DFT results

DFT (PBEsol) gives monoclinic Ba₂Co₃IrCu₂ (Pm, no. 6) a formation energy of 0.1 eV atom⁻¹.

HSE06 hybrid DFT gives BaMnSb (P4/nmm) (remark: not the ground state) a v_t (polycrystal) of 1.845 km s⁻¹ and a Debye temperature from elastic constants of 195.3 K.